| formula | symmetry | case | theory | remark | result |
|---|---|---|---|---|---|
| InAlF6 | R-3 | (01-12) surface | band alignment in G0W0 (on r2SCAN's bands) | about 0.5 eV less on a face of like energy | G0W0 electron affinity 3.79 eV |
| Ba<sub>3</sub>SrTi<sub>4</sub>O<sub>12</sub> (310) | No. 107 | - | G0W0@r2SCAN, with the vacuum from r2SCAN | a learned potential puts a cut that couldn't be used 0.13 J/m² lower | G0W0 electron affinity 2.95 eV; G₀W₀ ionization energy (IE) of the lowest-energy facet 6.50 eV |